| crystal | system | theory | remark | result |
|---|---|---|---|---|
| reaction Ni(tmeda)Cl2* → Ni(CH3N(CH3)CH2CHN(CH3)CH3)Cl2* + H* on Al-terminated NiAl(100) | tmeda: tetramethylethylenediamine | RPBE//rev-vdW-DF2 | this method puts whole depositions too far uphill; may be bound too weakly, as this method favours another spin | surface reaction energy ΔE, each adsorbate in its own cell -0.16 eV |
| dissociation of adsorbed Rh(hfac) into adsorbed Rh(CF₃C(O)CC(CF₃)O) and adsorbed H on Rh(100) | hfac: hexafluoroacetylacetonate | rev-vdW-DF2 | this method puts whole depositions too far uphill; a bond is so stretched that an adsorbate may be little more than its pieces; a ligand is bound by another atom than usual | surface reaction energy ΔE, each adsorbate in its own cell -0.14 eV |
| a-C:H with 36 at.% H (modeled as C₉₆H₅₄) | reaction C=C + NH3 → C(NH2)-CH of one molecule with one C=C bond, at one 1.36 Å bond picked for a low transition state, with the attacked C bonded to 3 C, and the double bond's other C to 3 C at angles of 117° and 124° to the bond | PBE0-D3(BJ) on r2SCAN+rVV10 geometries | the same calculation in r2SCAN+rVV10 missed its lab check on reaction energies; the glass is a bond-switching model | net reaction energy E_rxn (reference: molecule in vacuum and empty glass matrix, negative values favorable) -0.39 eV |
| cyclo[C(CH₂)CHCHCHCH]* → cyclo[C(CH)CHCHCHCH]* + H* on Ir(100) | - | rev-vdW-DF2 | not checked against measurements | surface reaction energy ΔE, each adsorbate in its own cell 0.10 eV |
| RuAl(110) with 4.0 chlorine atoms per square nanometre on the terrace | etch step *RuCl2 + *Cl → RuCl3(g) (the Ru is an adatom, and takes Cl from the terrace), 1.00 nm² cell | rev-vdW-DF2//r2SCAN+rVV10 | not checked against measurements; its electronic state is in doubt; r2SCAN+rVV10's magnetism here may be an artefact | surface reaction energy before product desorption 0.84 eV; ΔE_reaction (product adsorbed, most stable form found) 0.60 eV |
| AlH₃_ads + CuI_ads → AlH₃I_ads + Cu_ads on mixed Al/Cu-terminated η2-CuAl(001) (b < c < a) | - | optB88-vdW//rev-vdW-DF2 | this method puts whole depositions too far uphill | surface reaction energy ΔE, each adsorbate in its own cell 0.26 eV |
| reaction AlCl* + H* → Al* + HCl* on Al-terminated D023-ZrAl3(110) | - | RPBE//rev-vdW-DF2 | this method puts whole depositions too far uphill | surface reaction energy ΔE, each adsorbate in its own cell 1.42 eV |
| a-Ta₂O₅ surface with an areal OH density of 4.7 × 10¹⁴ cm⁻² | reaction O-H* + Hf(NEtMe)4 → O-Hf(NEtMe)3* + HNEtMe (first ligand exchange), 1.27 nm² cell | RPBE//r2SCAN+rVV10 | not checked against measurements; one patch of a glass that a learned potential made | E(separated products) − E(separated reactants) -0.75 eV; overall reaction energy at the most favourable site found (isolated reactants → isolated products) -0.77 eV; relative energy of the adsorbed product state before desorption (separated reactants = 0) 0.18 eV; gaseous product desorption energy -0.94 eV |